Computed values

When YPtBi in F-43m (-4.5% biaxial strain in the (111) plane, other dimensions held) is calculated with DFT (PBEsol), the mean nearest-neighbour (NN) spacing is 2.774 angstrom, the d_min(Y–first shell) is 2.775 angstrom and the longest Y–X distance (X = first-shell neighbor) is 2.848 angstrom.
We ran DFT (PBE) on zinc monosulfide in P3m1 (+2.25% shear, axes [1-100] and [11-20]) and found that its mean nearest-neighbour (NN) spacing is 2.352 angstrom, its d_min(Zn–first shell) is 2.351 angstrom and its longest Zn–X distance (X = first-shell neighbor) is 2.365 angstrom.
We ran rev-vdW-DF2 on MoHfTe4 in P-6m2 (at the lattice parameters of MoReTe4) and found that its mean nearest-neighbour (NN) spacing is 2.789 angstrom and its Hf-site bond length averaged over the 6 nearest neighbours is 2.843 angstrom.
We ran DFT (PBEsol) on Hg2TeS in R-3m (at the lattice parameters of Pb2TeS) and found that its mean nearest-neighbour (NN) spacing is 3.032 angstrom and its Hg-site bond length averaged over the 6 nearest neighbours is 3.081 angstrom.
We ran r2SCAN meta-GGA on NiHfO3 in R3c (at the lattice parameters of NiTiO3) and found that its mean nearest-neighbour (NN) spacing is 1.956 angstrom and its Hf-site bond length averaged over the 6 nearest neighbours is 2.043 angstrom.
We ran DFT (PBEsol) on Fe2PtNi in Pmm2 ((010) biaxial strain, ε_∥ = -1.5%, ε_⊥ = 0) and found that its mean nearest-neighbour (NN) spacing is 2.505 angstrom, its d_min(Fe–first shell) is 2.473 angstrom and its longest Fe–X distance (X = first-shell neighbor) is 2.630 angstrom.
When RuCo11 in Pmm2 ((001) biaxial strain, ε_∥ = -3%, ε_⊥ = 0) is calculated with DFT (PBE), the mean nearest-neighbour (NN) spacing is 2.412 angstrom, the d_min(Co–first shell) is 2.392 angstrom and the longest Co–X distance (X = first-shell neighbor) is 2.535 angstrom.
We ran DFT (PBEsol) on lanthanum dititanate in Fd-3m (at the lattice parameters of La2Zr2O7) and found that its mean nearest-neighbour (NN) spacing is 2.122 angstrom and its Ti-site bond length averaged over the 6 nearest neighbours is 2.046 angstrom.